1. Ba3LaO4 in Pmn2_1, #31: r²SCAN cell length a 9.056 Å, lattice parameter b 7.688 Å, unit-cell edge length c 5.479 Å, density ρ 5.354 g/cm3, mean nearest-neighbor separation 2.453 Å, minimum nearest-neighbour distance 2.329 Å
2. In3AlN3As in Pm, under +2.4% of biaxial strain in the (100) plane (on the ordered crystal's own axes): GGA-PBEsol cell length a 5.774 Å, lattice parameter b 3.747 Å, unit-cell edge length c 6.414 Å
3. Sr6Sn2O in P2_1/c, #14: GGA-PBEsol cell length a 7.416 Å, lattice parameter b 7.364 Å, unit-cell edge length c 12.80 Å
4. YLuNb2O8 in P2: r²SCAN cell length a 5.082 Å, lattice parameter b 5.397 Å, unit-cell edge length c 5.285 Å